B3LYP-D4/C-PCM run on the intermediate in the aqueous cleavage of the Si-O bond of Si(OSiH3)2F-OSiH3 (a cluster model of SiO2) by water (helped by acetic acid), 3 further explicit waters, etchant at 1 mol/L, associative path; at this point: adduct finished: Si–O distance to the leaving group = 1.664 Å
DD-PBE0 on HSE06 geometries run on corundum (aluminium oxide), interstitial tungsten atom (W_i), charge +2, spin 1, about S6 symmetry, nucleus: W with 6 O at 2.08 Å and 2 Al at 2.31 Å, part of the defect and with the most spin (remark: transition-metal guests' couplings missed their lab check; the orbital term is left out, and may be large; the isotropic part lacks core polarization) finished: axial hyperfine parameter b for ¹⁸³W (with A∥ = a + 2b) = -9.96 MHz